Calculated properties

crystal, system, functional, remark, result
gaseous GaMe2(hmds), name: (bis(trimethylsilyl)amido)dimethylgallium, G0W0@ωB97X-D3(BJ)//ωB97X-D3(BJ), not checked against measurements, "binding energy of occupied level 8, counted from the highest, with levels of like energy grouped 13.4 eV; binding energy of occupied level 9, counted from the highest, with levels of like energy grouped 13.7 eV; binding energy of occupied level 10, counted from the highest, with levels of like energy grouped 14.1 eV; binding energy of occupied level 11, counted from the highest, with levels of like energy grouped 14.5 eV; binding energy of occupied level 12, counted from the highest, with levels of like energy grouped 14.7 eV; binding energy of occupied level 13, counted from the highest, with levels of like energy grouped 15.2 eV"
gaseous ZnEt(nPr), name: ethyl(propyl)zinc, G0W0@ωB97X-D3(BJ)//ωB97X-D3(BJ), not checked against measurements, "binding energy of occupied level 8, counted from the highest, with levels of like energy grouped 14.2 eV; binding energy of occupied level 9, counted from the highest, with levels of like energy grouped 14.8 eV; binding energy of occupied level 10, counted from the highest, with levels of like energy grouped 15.4 eV; binding energy of occupied level 11, counted from the highest, with levels of like energy grouped 16.3 eV; binding energy of occupied level 12, counted from the highest, with levels of like energy grouped 16.5 eV; binding energy of occupied level 13, counted from the highest, with levels of like energy grouped 19.1 eV"
gaseous ZnMeBr, name: bromo(methyl)zinc, G0W0@ωB97X-D3(BJ)//ωB97X-D3(BJ), not checked against measurements, "binding energy of occupied level 8, counted from the highest, with levels of like energy grouped 23.5 eV"
gaseous ZnClI, name: chloroiodozinc, G0W0@ωB97X-D3(BJ)//ωB97X-D3(BJ), not checked against measurements, "binding energy of occupied level 8, counted from the highest, with levels of like energy grouped 24.9 eV"